First-principles data

According to PBE, the (100) face of In2Ga3As5 (C2, no. 5) (18.5 Å film) has an ionization potential of 4.70 eV.
At the WC level, the (11-20) face of AgGaO2 (P3m1, no. 156) (6.4 Å film) (remark: doubtful: the cells may differ in a second way, such as a distortion that only some of them made, so their differences needn't come from the stated change) shows an ionization potential of 6.23 eV.
According to r2SCAN, the (110) face of zincblende CuCl (5.6 Å film) has an ionization potential of 5.49 eV.
At the HSE06 level, the (100) surface of γ-P3N5 (Imm2) (3.9 Å film) shows an ionization potential of 5.22 eV.
According to HSE06, the (11-20) face of PbSnSe2 (R-3m, no. 166) (4.3 Å film) has an ionization potential of 5.03 eV.
According to LDA, a 2D sheet of WMoS4 (C2/m, no. 12) (4 layers) has an ionization potential of 5.44 eV.
At the PBE level, the (110) face of Na4H3F (P4/mmm, no. 123) (12.0 Å film) shows an ionization potential of 4.33 eV.
According to SCAN, the (001) face of CaC2 (I4/mmm, no. 139) (15.8 Å film) has an ionization potential of 6.39 eV.